Computed values

We ran r2SCAN + T-matrix on a Co_Zn center in ZnInGaO4 (R3m, #160) (ordered structure, charge state +1, 4 unpaired electrons) (remark: not checked against measurements; the defect's scattering is probably a little low; a charged defect's resonance can depend on the cell's size; leaves out scattering by the defect's spin or reorientation; the change in the bonds probably reaches beyond the atoms calculated; the real, disordered material conducts heat much less well) and found that its lowest resonant phonon-scattering frequency, sharp or broad, from the scattering phase shifts is 5.4 THz.

We ran r2SCAN + T-matrix on a Cu_C center in beta-SiC (q = +2, 1 unpaired spin) (remark: not checked against measurements; the defect's scattering is probably a little low; a charged defect's resonance can depend on the cell's size; leaves out scattering by the defect's spin or reorientation; rough, as its electronic state depends on the k-points) and found that its lowest resonant phonon-scattering frequency, sharp or broad, from the scattering phase shifts is 2.7 THz.